Computed values

crystal, symmetry, functional, elastic shear modulus [GPa], elastic modulus (E) [GPa], Poisson's ratio, crystallographic density D_x [g cm⁻³], bulk modulus of elasticity [GPa], universal anisotropy index A^U
intermetallic Ba8PdPtAu2, P2/m, DFT (r2SCAN), 7.7, 20.4, 0.33, 5.31, 19.7, 1.4